Computed values

Fe3Te8 in R-3, Ni substituting for Fe, 1 in 9; r2SCAN+rVV10; near-Fermi-level density of states (DOS, window half-width ≈ 0.4 eV) 0.421 states/eV per atom; net spin magnetic moment per cell 11.99 μB; highest spin magnetic moment among all atomic sites 1.910 μB
Ti2InN MAX phase, Gd_In defect, 1/8 substitution; HSE; near-EF spin polarization 3.35 %; net spin magnetic moment per cell 10.62 μB; highest spin magnetic moment among all atomic sites 7.487 μB